DFT results

Compound & Symmetry & Functional & Theoretical minimum vertical gap between the valence and conduction bands [eV] \\
\hline
scandium tantalum oxide ScTa₅O₁₄ & C2, No. 5 & HSE06 & 4.45 \\